Computed values

According to r2SCAN + spin-orbit coupling, valence-band holes in ClErH (R3̄m, #166) (remark: The undoped crystal's own electrons and holes change the coefficient by 10 μV/K or more up to 10²⁰ per cm³ at 300 K, up to 10²⁰ at 600 K and up to 10²¹ at 900 K, and the second set's often at heavier doping and lower temperature too. Those values, of which some even have their sign reversed, hang on the overlap, and on giving electrons and holes the same relaxation time. r2SCAN can close a real gap. In the DFT code and without spin-orbit coupling, HSE06 gives these bands no gap) has a S (600 K, doping 1e+18 cm⁻³) of -33 μV K⁻¹, a S (600 K, doping 1e+19 cm⁻³) of -33 μV K⁻¹, a S (600 K, doping 1e+20 cm⁻³) of -31 μV K⁻¹ and a S (600 K, doping 1e+21 cm⁻³) of 12 μV K⁻¹. At the HSE06 + spin-orbit coupling level, valence-band holes in AlRb₆Sb₃ (P2₁/m, #11) shows a S (600 K, doping 1e+18 cm⁻³) of 613 μV K⁻¹, a S (600 K, doping 1e+19 cm⁻³) of 416 μV K⁻¹, a S (600 K, doping 1e+20 cm⁻³) of 220 μV K⁻¹ and a S (600 K, doping 1e+21 cm⁻³) of 40 μV K⁻¹. At the r2SCAN + spin-orbit coupling level, valence-band holes in cubic double perovskite strontium magnesium tungstate shows a S (600 K, doping 1e+18 cm⁻³) of 811 μV K⁻¹, a S (600 K, doping 1e+19 cm⁻³) of 613 μV K⁻¹, a S (600 K, doping 1e+20 cm⁻³) of 415 μV K⁻¹ and a S (600 K, doping 1e+21 cm⁻³) of 221 μV K⁻¹. At the HSE06 + spin-orbit coupling level, valence-band holes in ordered Ge₀.₇₅Si₀.₂₅O₂ (P3₂21, #154) (remark: The holes are so heavy that they may hop rather than move in bands, which the calculation assumes) shows a S (600 K, doping 1e+18 cm⁻³) of 856 μV K⁻¹, a S (600 K, doping 1e+19 cm⁻³) of 658 μV K⁻¹, a S (600 K, doping 1e+20 cm⁻³) of 460 μV K⁻¹ and a S (600 K, doping 1e+21 cm⁻³) of 262 μV K⁻¹.